Simulation summary

r²SCAN run on Ba-In-Al compound BaIn2Al in Cmcm finished: average Bader charge of Ba = 1.18 e, average Bader charge of In = -0.62 e, average Bader charge of Al = 0.06 e
r²SCAN run on AuSn2P (gold tin phosphide) in R-3m finished: average Bader charge of Au = -0.75 e, average Bader charge of Sn = 0.84 e, average Bader charge of P = -0.94 e
r²SCAN run on Pd7SbP2 in I4/mmm finished: average Bader charge of Pd = -0.08 e, average Bader charge of Sb = 0.51 e, average Bader charge of P = 0.01 e
r²SCAN run on Cr2Ni5Ru in Immm finished: average Bader charge of Cr = 0.70 e, average Bader charge of Ni = -0.22 e, average Bader charge of Ru = -0.28 e
r²SCAN+rVV10 run on C13H12N2O3 in P-1 finished: average Bader charge of C = 0.39 e, average Bader charge of H = 0.10 e, average Bader charge of O = -1.19 e, average Bader charge of N = -1.34 e
r²SCAN run on CaScPdPt in F-43m finished: average Bader charge of Ca = 1.32 e, average Bader charge of Sc = 1.63 e, average Bader charge of Pd = -1.18 e, average Bader charge of Pt = -1.77 e
r²SCAN run on Mg-Zr-Pt compound Mg2ZrPt5 in I4/mmm finished: average Bader charge of Mg = 1.61 e, average Bader charge of Zr = 1.95 e, average Bader charge of Pt = -1.04 e
r²SCAN+rVV10 run on β-GaS in P63/mmc finished: average Bader charge of Ga = 0.88 e, average Bader charge of S = -0.88 e